We ran HSE06 on r2SCAN geometries on a Ga atom (with a share of the trapped electrons; neighbours O at 1.86, 1.89 and 1.92 Å; nearest metal Zn at 2.69 Å; 1.62 Å from the defect) at an O vacancy (charge 0; the missing O was bonded to 1 Ga and 3 Zn; nearest metals Ga at 1.6 Å, Zn at 1.8 Å, Zn at 1.8 Å, Zn at 3.1 Å and Ga at 3.4 Å) in non-crystalline InGaZnO$_4$ formed by cooling at 3 kelvin per picosecond (remark: such values missed their lab check; a learned potential made the glass; the sign means little, as η is near 1) and found that its quadrupole interaction constant C_Q of the ⁷¹Ga nucleus is -16.1 MHz and its EFG tensor asymmetry is 0.90.